First-principles data

* non-crystalline In–Ga–Zn oxide with [In]:[Ga]:[Zn] = 5:1:3, O atom (neighbours Zn at 1.92 Å (which has 5 O), In at 2.12 Å (5 O), Zn at 2.13 Å (4 O), In at 2.17 Å (6 O); 2.51 Å from the defect) at interstitial H (charge -1; as H on metal; nearest metals Zn at 1.7 Å, In at 1.9 Å, In at 2.7 Å, In at 3.3 Å and Ga at 3.3 Å): LAK ΔSCF on r2SCAN geometries (remark: not checked against measurements; a learned potential made the glass; usually not the lowest form at this charge; without the cell's charged background, about 0.2 eV higher per unit of positive charge) core-level O 1s binding-energy shift (relative to its element's mean in the defect-free film) -0.69 eV
* SiO2/Si0.75Ge0.25(001) with the substrate at its relaxed lattice constant, O atom (bonded to 2 Si at 1.60 to 1.63 Å with an angle of 133°; 3.3 Å from the defect's centre; 1.3 Å into the amorphous SiO2 from the interface) at a Ge dangling bond (backed by three Si) (charge 0; spin moment 1 μB; 0.6 Å into the Si0.75Ge0.25 from the interface) in a stack: r2SCAN ΔSCF on HSE06 geometries (remark: atoms' shifts narrowly missed their lab check; one small model of the interface; the alloy is an ordered stand-in; the mean of any spin-split line) core-level O 1s binding-energy shift (relative to the same atom without the defect) -0.05 eV
* SiO2/4H-SiC (polar faces, model 4), O atom (bonded to 2 Si at 1.64 to 1.66 Å with an angle of 129°; 4.9 Å from the defect's centre; 1.0 Å into the amorphous SiO2 from the interface at the Si face (0001) of 4H-SiC) at a regular C-C bond with added 2 H (charge 0; 0.6 Å into the 4H-SiC from the interface at the Si face (0001) of 4H-SiC) in a stack: r2SCAN ΔSCF on HSE06 geometries (remark: atoms' shifts narrowly missed their lab check; one small model of the interface; the named bond stays whole, and another breaks) core-level O 1s binding-energy shift (relative to the same atom without the defect) 0.00 eV
* amorphous indium gallium oxide with an atomic In:Ga ratio of 1:5, O atom (neighbours Ga at 1.86 Å (which has 4 O), Ga at 1.91 Å (4 O), Ga at 2.03 Å (4 O); 1.69 Å from the defect) at an O vacancy (charge +2; the missing O was bonded to 3 Ga; nearest metals Ga at 2.2 Å, Ga at 2.3 Å, Ga at 2.3 Å, Ga at 3.4 Å and In at 3.4 Å): r2SCAN ΔSCF (remark: not checked against measurements; a learned potential made the glass; without the cell's charged background, about 0.2 eV higher per unit of positive charge) core-level O 1s binding-energy shift (relative to its element's mean in the defect-free film) 0.80 eV
* HfO2/SiO2/Si(110), O atom (bonded to 1 Si at 1.62 Å and 1 Hf at 2.06 Å with an angle of 137°; 2.1 Å from the defect's centre; 0.3 Å into the amorphous HfO2 from the SiO2/HfO2 interface nearest the channel's upper face) at an O vacancy (charge +2; 0.9 Å into the amorphous HfO2 from the SiO2/HfO2 interface nearest the channel's upper face) in a stack: r2SCAN ΔSCF on HSE06 geometries (remark: atoms' shifts narrowly missed their lab check; one small model of the interface; includes a wider rearrangement of the stack; a final state kept from drawing electrons into an empty level; includes this model's interface dipole) core-level O 1s binding-energy shift (relative to the mean line inside the amorphous SiO2 on the channel's upper face without the defect) -0.82 eV
* amorphous gallium zinc oxide with an atomic Ga:Zn ratio of 5:1, O atom (of a hydroxyl; neighbours Ga at 1.91 Å (which has 5 O), Ga at 1.95 Å (3 O); H at 1.007 Å; 1.01 Å from the defect) at interstitial H (charge -1; as a hydroxyl; nearest metals Ga at 2.4 Å, Ga at 2.5 Å, Ga at 2.6 Å, Ga at 2.6 Å and Ga at 2.9 Å): LAK ΔSCF on r2SCAN geometries (remark: a learned potential made the glass; metals trap two of the electrons; includes a lasting rearrangement of the glass; without the cell's charged background, about 0.2 eV higher per unit of positive charge) core-level O 1s binding-energy shift (relative to its element's mean in the defect-free film) 1.05 eV
* a-SiO2 on a-InGaZnO4, O atom (bonded to 1 Si at 1.64 Å and 2 In at 2.13 to 2.34 Å; 2.8 Å from the defect's centre; 0.1 Å into the amorphous SiO2 from the interface) at an O vacancy with added NH (charge 0; 1.6 Å into the amorphous InGaZnO4 from the interface) in a stack: HSE06 ΔSCF (remark: atoms' shifts narrowly missed their lab check; one small model of the interface; includes this model's interface dipole) core-level O 1s binding-energy shift (relative to the mean line inside the amorphous InGaZnO4 without the defect) 0.97 eV
* bare Cu(111) slab, O atom (bonded to P, and to Cu of the surface) of intact adsorbed BuPO3H2, adsorption density 0.67 nm⁻²: PBEsol ΔSCF on r2SCAN+rVV10 geometries (remark: not checked against measurements) core-level O 1s binding-energy shift (relative to O bonded to P in gaseous BuPO3H2, after adding the adsorbate-free surface's work function) -0.56 eV
* amorphous In-Ga oxide (In:Ga = 1:1), O atom (neighbours Ga at 1.83 Å (which has 5 O), Ga at 1.88 Å (5 O), Ga at 1.99 Å (6 O); 2.65 Å from the defect) at interstitial H (charge -1; as H on metal; nearest metals Ga at 1.5 Å, In at 2.3 Å, Ga at 3.2 Å, In at 3.3 Å and Ga at 3.3 Å): HSE06 ΔSCF on r2SCAN geometries (remark: not checked against measurements; a learned potential made the glass; usually not the lowest form at this charge; without the cell's charged background, about 0.2 eV higher per unit of positive charge) core-level O 1s binding-energy shift (relative to its element's mean in the defect-free film) 0.31 eV
* α-cristobalite SiO2(101) with 4.9 single silanols per nm², O atom (in C3H9O4Si; bonded to O and C; accepting an H bond from O) of the adsorbed product of the step O-SiMe2(OMe)* + O3 → O-SiMe(OMe)(OOOMe)* (earlier: SiMe2(OMe)2 binds at O-H and loses OMe as MeOH), coverage 0.61 per nm²: r2SCAN ΔSCF on r2SCAN+rVV10 geometries (remark: not checked against measurements; the product may have lower forms) core-level O 1s binding-energy shift (relative to O bonded to O in gaseous O3) -1.84 eV, initial-state part of the O 1s shift (relative to O bonded to O in gaseous O3) -0.29 eV, final-state (screening) part of the O 1s shift (relative to O bonded to O in gaseous O3) -1.55 eV
* F/a-HfO2 at 6.7 F atoms nm⁻², O atom (bonded to C, and to Hf of the surface; accepting an H bond from O) of intact adsorbed hexafluoroacetylacetone (enol), adsorption density 0.84 nm⁻²: HSE06 ΔSCF on r2SCAN+rVV10 geometries (remark: not checked against measurements; one small patch, and a learned potential made the glass; the surface is metastable, as it has a lower form; a bond of the surface opens) core-level O 1s binding-energy shift (relative to O bonded to C in gaseous Hhfac) -1.70 eV
* amorphous In-Ga-Zn oxide (In:Ga:Zn = 1:4:1), O atom (neighbours Ga at 1.84 Å (which has 4 O), Zn at 1.98 Å (4 O), Zn at 2.09 Å (4 O), Zn at 2.16 Å (4 O)), defect-free, quenched sample 8: HSE06 ΔSCF on r2SCAN geometries (remark: not checked against measurements; a learned potential made the glass) core-level O 1s binding-energy shift (relative to its element's mean in the defect-free film) 0.01 eV